DFT-PBEsol gives Sc3PtGa5 in P-62m an incompressibility of 111 GPa.

DFT-PBEsol gives Au2Ga5 in C2/c an incompressibility of 88 GPa.

MACE-MPA-0 (machine-learned potential) predicts that Mg3WRh4 in I4/mmm has an incompressibility of 145 GPa.

DFT-PBEsol gives TaRhCu2Ni2 in Imm2 an incompressibility of 240 GPa.

PET-OMat-S (machine-learned potential) gives Sr2Ir2Si in C2/c an incompressibility of 79 GPa.

MACE-MPA-0 (machine-learned potential) gives Cu2HfS2Se in C2/m an incompressibility of 44 GPa.

SevenNet-l3i5 (machine-learned potential) gives Ca5Mg in P4/mmm (remark: doubtful: it relaxed to a cell whose proportions differ from the given one's by over 8%) an incompressibility of 18 GPa.

DFT-PBEsol predicts that lead aluminate (PbAl2O4) in Ama2 has an incompressibility of 71 GPa.